According to LAK on r²SCAN geometries, an O atom (bonded to 2 In and 1 Zn; 3.90 Å from the defect) at interstitial H (charge -1; as a hydroxyl; nearest metals Zn at 2.6 Å, In at 2.6 Å, In at 2.7 Å, Ga at 3.0 Å and In at 3.4 Å) in a-InGaZnO4 (cooling rate 270 K/ps) (remark: such values missed their lab check; a learned potential made the glass; metals trap two of the electrons, and in HSE06 such forms are almost never as stable as charge +1) has a ¹⁷O quadrupolar coupling constant C_Q of 4.51 MHz.